Q: What does DD-r2SCAN give for a vacancy–Mg defect pair (VO–MgSi) in alpha-quartz O2Si (spin state with total moment 0 μB for defect charge 0 and 1 μB for defect charge -1, metastable form of the defect at charge -1) (remark: one vibration describes it poorly; from an extrapolated curve; such values missed their lab check)?
A: The Huang-Rhys parameter for charge state -1, from the relaxed geometry of charge state 0 is 240.

Q: What does PBEsol on r2SCAN geometries give for dissolved Zn in CoSi2 (Fm-3m) (rich limits set by the pure elements or spontaneous vacancies, ignoring other compounds) (remark: not checked against measurements)?
A: The activation energy for interstitial diffusion at equilibrium under Co-rich conditions, referenced to the most stable site is 3.64 eV and the activation energy for interstitial diffusion at equilibrium under Si-rich conditions, referenced to the most stable site is 3.70 eV.

Task: estimate the r2SCAN+rVV10//rev-vdW-DF2 result for the reaction MoOCl4* → MoOCl3* + Cl* on Si-terminated Mo3Si(110) precovered with 7.4 Cl per nm² (1.35 nm² cell) (remark: the same calculation in rev-vdW-DF2 missed its lab check on clean surfaces' barriers; the layer rearranges into a higher form than its reference, and a lower one may exist; only an estimate, as no saddle converged; it binds differently on the clean surface).
Answer: transition-state destabilization relative to the clean surface, both energies referenced to the gas (positive = less stable) 3.60 eV

Task: estimate the HSE06 on r2SCAN geometries result for an In atom (neighbours O at 2.07, 2.07, 2.11, 2.12 and 2.42 Å; nearest metal Ga at 3.16 Å; 4.35 Å from the defect) at an O vacancy with one H 2.4 Å away (charge 0; as H on metal; the missing O was bonded to 2 In and 1 Ga; the metals nearest to the vacant site are Ga at 1.7 Å, In at 2.0 Å, In at 2.6 Å, In at 3.1 Å and Ga at 3.5 Å) in amorphous In-Ga-O with In:Ga = 1:2 (remark: not checked against measurements; a learned potential made the glass; this method's Ga and In couplings were 30 to 70% too small in two measured radicals; the isotropic part lacks core polarization; this form is never the stable one in HSE06).
Answer: isotropic hyperfine constant A_iso of ¹¹⁵In 79.7 MHz, principal value of A(¹¹⁵In) with the smallest magnitude 77.8 MHz, ¹¹⁵In HFCC (intermediate-magnitude principal component) 78.1 MHz and ¹¹⁵In hyperfine coupling tensor principal component (largest in magnitude) 83.3 MHz

Q: What does DD-PBE0 on HSE06 geometries give for Ga on Si's site next to Ga on Si's site in zinc-blende SiGe (F-43m) (an ordered alloy, charge -1, spin 1/2, about C2v symmetry, nucleus: Si with 4 Ge at 2.40 Å, 9.92 Å from the atom with the most spin, mean of 2 alike) (remark: the cell is far too small for this state)?
A: The N↑ − N↓ in the atom's Voronoi cell is 0.011 electrons.

Q: What does r2SCAN+rVV10//rev-vdW-DF2 give for the transfer of one hydrogen atom from adsorbed Mo(NH3)I2 to the Mo/N-terminated β-Mo2N(001) surface to leave adsorbed Mo(NH2)I2 (remark: this method puts whole depositions too far uphill; the program warned about an electronic state)?
A: The reaction energy with each species adsorbed separately is -0.75 eV.

Task: estimate the PBEsol result for a single Sn adatom at a B step (with a triangular microfacet) of Cu(111).
Answer: adatom energy at the step bottom relative to the terrace -0.733 eV

Task: estimate the HSE06 result for a substitutional Nb impurity at the Zr site (NbZr) in monoclinic O2Zr (charge -1, spin 1, about C1 symmetry, nucleus: O with 3 Zr at 2.14 to 2.23 Å and 1 Nb at 2.23 Å, 2.23 Å from the atom with the most spin).
Answer: ¹⁷O HFC principal value Aii (lowest in magnitude) 1.56 MHz, ¹⁷O HFC principal value Aii (second largest in magnitude) -1.70 MHz, largest-magnitude principal value of the ¹⁷O hyperfine tensor 4.61 MHz and core-polarization contribution to the ¹⁷O isotropic hyperfine coupling constant 1.06 MHz

Q: What does PBEsol on HSE06 geometries give for a Li–Al defect pair (LiGa–AlGa) in wurtzite GaN (P6_3mc) (charge 0, spin 1, about C1 symmetry, nucleus: Ga with 4 N at 1.92 to 1.96 Å, 1.96 Å from the atom with the most spin) (remark: the isotropic part lacks core polarization)?
A: The A_iso(⁶⁹Ga) is -33.9 MHz and the Ga-69 dipolar hyperfine constant A_dip (A∥ = A_iso + 2A_dip) is 1.46 MHz.

Task: estimate the transition-state theory with Eckart tunneling on ωB97M-V//ωB97X-D3(BJ) result for the gas-phase reaction SiHCl3 + HBr → SiBrCl3 + H2 (remark: this method missed its lab check on rates).
Answer: high-pressure-limit log₁₀(reaction efficiency per collision) at 100 °C -28.7, high-pressure-limit log₁₀(reaction efficiency per collision) at 200 °C -23.5, high-pressure-limit log₁₀(reaction efficiency per collision) at 300 °C -20.0 and high-pressure-limit log₁₀(reaction efficiency per collision) at 400 °C -17.5

Q: What does HSE06 give for Ga-on-Si substitution near the Si3N4/polar GaN interfaces (Si3N4/GaN interface #1 (Ga-polar, (0001)), 4.0 Å on the amorphous Si3N4 side, bonded to 4 N) (remark: one site in one model; shallow levels aren't counted; its rebonding leaves an atom further out short of a bond)?
A: The preferred charge state in the p-type limit (Fermi level at the GaN VBM) is 1 e and the stable defect charge state at EF = EC of GaN is -1 e.

Q: What does r2SCAN+rVV10 give for a cubic ZnO (110) slab model (rock salt, Fm-3m, 10 cation layers, no substrate) (double-sided adsorption, 3 H2O per side per (2×2) cell of 51 Å²) (remark: the same calculation in HSE06 missed its lab check; sensitive to the arrangement of H; the k-mesh can miss a band edge)?
A: The ionization energy from the bulk VBM averaged over both surfaces is 4.51 eV.

Q: What does rev-vdW-DF2//r2SCAN+rVV10 give for a β-Si3N4(10-10) slab with 0.8 HBr adsorbed per nm² of its initially bare face (surface area of 1.32 nm² per cell) (remark: a rebuilt layer, which a real surface needn't reach)?
A: The shift of the vacuum level from the unmodified surface, relative to the potential deep in the slab is -0.17 eV.

Task: estimate the r2SCAN-D4/SMD//B3LYP-D4 result for the reaction in which HF2⁻, accompanied by NH4⁺, splits the Si–N bond of the silicon nitride model fragment Si(NHSiH3)(NH2)2-NH2 in an aqueous medium (associative route in 1 M pre-associated etchant with 3 extra explicit solvent waters) (remark: this method missed its lab check; the change with temperature is unreliable; ωB97M-V's Si-N barriers are far below those from measured etch rates).
Answer: lg(k/s⁻¹) per bond from Eyring theory at 80 °C and c(preassociated etchant) = 1 mol/L 8.5

Q: What does PBEsol give for the band of the C-C stretch of CH2 bonded to C and Ir (one mode per cell) at the reacting site after the step Ru(EtCp)2 → C14H17Ru* + H* (Ru(EtCp)2 dissociates at a C-H bond of an ethyl's CH3) on uncovered (111) face of iridium (in-plane cell area of 1.0 nm²) (remark: such values missed their lab check in r2SCAN+rVV10; the product may have lower forms)?
A: The harmonic vibrational wavenumber ν̃ is 985 cm⁻¹.

Task: estimate the r2SCAN result for an O atom (bonded to 2 In and 2 Zn; 2.92 Å from the defect) at an O vacancy holding two H (charge 0; as two H on metals; the missing O was bonded to 1 Ga and 2 Zn; nearest metals Ga at 1.9 Å, Zn at 1.9 Å, Zn at 2.1 Å, Zn at 3.1 Å and Ga at 3.3 Å) in amorphous phase of In-Ga-Zn-O with 1:1:2 cation stoichiometry (remark: not checked against measurements; a learned potential made the glass; with the core hole its sign may differ).
Answer: initial-state oxygen 1s core-electron binding energy minus its mean value in the film without defects -0.17 eV and O 1s BE shift (initial state only, same atom, defective minus pristine) -0.02 eV

Task: estimate the ωB97M-V//ωB97X-D3(BJ) result for the gas-phase dissociation InCl2(hmds) → InCl2 + hmds (hmds: bis(trimethylsilyl)amido) (remark: not checked against measurements).
Answer: energy required to break the bond at T = 0 K 3.36 eV

Task: estimate the r2SCAN result for an In atom (neighbours O at 2.03, 2.06, 2.18, 2.19 and 2.58 Å; nearest metal In at 3.18 Å; 2.13 Å from the defect) at an O vacancy with one H 3.6 Å away (charge 0; as H on metal; the missing O was bonded to 1 In, 1 Ga and 1 Zn; the metals nearest to the vacant site are In at 1.9 Å, In at 2.0 Å, In at 2.1 Å, In at 3.3 Å and In at 3.8 Å) in amorphous phase of In-Ga-Zn-O with 2:1:2 cation stoichiometry (remark: a learned potential made the glass; this form is never the stable one in HSE06).
Answer: integrated s spin density within the atom's PAW sphere 0.006 electrons, p-electron spin moment of the atom within its PAW sphere 0.006 electrons and d-orbital spin population in the atom's PAW sphere 0.003 electrons

Task: estimate the PBE0-D3(BJ)/SMD//B3LYP-D4 result for Si-H oxidation in Si(SiH3)2(OH)-H by H2O2 with HF in water (Si cluster model) (nonconcerted oxidation, 3 additional explicit H₂O, 1 M preformed etchant complex) (remark: this method missed its lab check).
Answer: ΔG‡ at 25 °C (maximum rise in G from the reactants or any prior minimum) 92.3 kJ mol⁻¹ and lg(k/s⁻¹) per bond from Eyring theory at 25 °C and c(preassociated etchant) = 1 mol/L -3.4

Task: estimate the PBEsol result for the band of the antisymmetric C-H stretch of CH3 bonded to C (4 modes per cell) at the reacting site before the step ZnEt* → Zn* + Et* (earlier: ZnEt2 dissociates at its bond to Et) on uncovered (0001) face of ruthenium (in-plane cell area of 1.0 nm²) (remark: such values missed their lab check in r2SCAN+rVV10).
Answer: intensity-weighted ⟨ν̃_harm⟩ 2988 cm⁻¹

Q: What does r2SCAN+rVV10 give for single Cs atom on free-standing monolayer 1H-MoTe2 with one Te of the top layer substituted by O (remark: this method missed its lab check)?
A: The adsorption energy at the most stable site, relative to the isolated atom (positive = bound) is 2.64 eV, the transition-state energy for penetration relative to the free atom is 4.46 eV, the relative energy of the deepest site (zero: Cs atom in its bulk) is -1.86 eV, the ΔETS for passing through the sheet (ref. bulk Cs) is 5.24 eV, the energy relative to an adatom on the pristine sheet at its deepest site is -0.92 eV and the ΔETS for passing through the sheet (ref. adatom on pristine sheet) is 6.18 eV.

Q: What does PBEsol give for an SnS-type monolayer of Sn2SSe (Sn and S above, Sn and Se below) (undistorted form, lattice and atoms fully relaxed) (remark: not checked against measurements)?
A: The total energy minus that of the polar form is 9.82 meV per 4-atom cell.

Q: What does r2SCAN+rVV10 give for a gain peak (mostly the C-H stretch of CH3 bonded to N; the lower in wavenumber of 2 such) in the infrared difference spectrum (after less before, reacting groups only, field normal to the surface, 20 cm-1 line width) of the step SiMe3(NMe2) → SiMe3* + NMe2* on Mo(110), with half a layer of O in threefold hollows (2×1) (1.1 nm² cell) (remark: such values missed their lab check in r2SCAN+rVV10; the product may have lower forms)?
A: The harmonic vibrational wavenumber ν̃ is 2809 cm⁻¹.

Task: estimate the HSE06 on r2SCAN geometries result for substitutionally Ta-doped Zn2SnO4 (P4122) (12.5% of Zn sites, 3.1×10²¹ cm⁻³) (ordered array of neutral impurities, 6 nearest-neighbor O, pure host's r2SCAN lattice, local symmetry 1, spin-orbit coupling neglected) (remark: not checked against measurements).
Answer: mag. moment/dopant 1 μ_B, μ(Ta) 0.70 μ_B and magnetic moment on the nearest neighbors of Ta 0.04 μ_B

Task: estimate the binary-encounter-Bethe (BEB) theory on G0W0 levels//ωB97X-D3(BJ) result for gaseous Zn(SiMe3)2 (name: bis(trimethylsilyl)zinc) (remark: not checked against measurements).
Answer: 50 eV total electron ionisation (EI) cross-section 29.8 Å², 70 eV total electron ionisation (EI) cross-section 30.8 Å², 100 eV total electron ionisation (EI) cross-section 29.4 Å², 200 eV total electron ionisation (EI) cross-section 23.0 Å², 500 eV total electron ionisation (EI) cross-section 13.5 Å² and 1000 eV total electron ionisation (EI) cross-section 8.25 Å²

Task: estimate the HSE06 result for a substitutional Ni impurity at the Si site (NiSi) in 3C-CSi (3C polytype, charge +1, spin 1/2, about C3v symmetry, nucleus: Si with 4 C at 1.88 to 1.89 Å, 3.07 Å from the atom with the most spin, mean of 3 alike) (remark: the isotropic part lacks core polarization).
Answer: isotropic ²⁹Si hyperfine parameter A_iso 11.6 MHz and axial component b of the ²⁹Si hyperfine tensor (A∥ = a + 2b) 0.21 MHz

Task: estimate the r2SCAN result for oxygen interstitial near the heterointerface of an amorphous Al2O3 film on amorphous In3GaZn2O8 (2.6 Å past interface 2 into the amorphous In3GaZn2O8, for q = +1 bound to 1 O + 1 Zn, for q = -2 bound to 1 Ga + 1 In + 1 Zn) (remark: one site in one model; its depth differs with its charge; the same calculation in HSE06 missed its lab check).
Answer: effective electron correlation energy, U_eff, of the defect in charge state -1 0.10 eV

Q: What does HSE06 on r2SCAN+rVV10 geometries give for zinc blende Al0.67Sc0.33N with P on 4.17% of the anion sites (stress-free, Al32Sc16P2N46 SQS supercell, one configuration) (remark: not checked against measurements)?
A: The energy above the wurtzite phase is 104.7 meV per formula unit.

Q: What does RPBE on rescaled r2SCAN geometries give for a freestanding (0001) thin film (t = 5.1 nm) of Ti (P6_3/mmc) (22-layer slab at 300 K, current in the [1-100] direction) (remark: not checked against measurements; functionals differ widely on its moments)?
A: The ballistic conductance per unit width for a Fermi level shift of -0.2 eV is 36.0 G₀/nm, the ballistic conductance per unit width for a Fermi level shift of -0.1 eV is 36.4 G₀/nm, the ballistic conductance per unit width for a Fermi level shift of +0.1 eV is 48.5 G₀/nm and the ballistic conductance per unit width for a Fermi level shift of +0.2 eV is 65.1 G₀/nm.

Task: estimate the r2SCAN+rVV10 result for polar orthorhombic (Pca21) Hf0.5Zr0.5O2 with Mg on 6.25% of the cation sites and compensating vacancies on 3.12% of the O sites ((001) film at 0% biaxial strain, one quasi-random Hf15Zr15Mg2O62 cell, uniform polarization reversal through the tetragonal structure) (remark: the tetragonal structure is distorted).
Answer: average volume per cation in the transition-state structure 33.42 Å3 and calculated E_gap (at the transition state) 4.50 eV

Task: estimate the LC-ωPBE-D3(BJ)/SMD//B3LYP-D4 result for the H2SO4-facilitated splitting of the Si–N linkage of Si(NH2)3-N(SiH3)2 (a molecular model of silicon nitride) by water in aqueous media (associative route in 1 M pre-associated etchant with 3 extra explicit solvent waters) (remark: this method missed its lab check).
Answer: free energy of the Si–N bond-breaking transition state TS4 relative to the isolated reactants at 25 °C -45.5 kJ mol⁻¹

Task: estimate the r2SCAN result for a P–La defect pair (PSi–LaZr) in zircon-type O4SiZr (charge 0, C2v symmetry, atom: the defect's P, with 4 O as neighbours).
Answer: Einstein wavenumber ν̃_E in the stiffest direction with the remaining atoms held fixed 802 cm⁻¹, Einstein-oscillator wavenumber ν̃_E for one atom vibrating along its second-stiffest axis in an otherwise rigid lattice 748 cm⁻¹ and Einstein wavenumber along the softest principal axis (all other atoms fixed) 699 cm⁻¹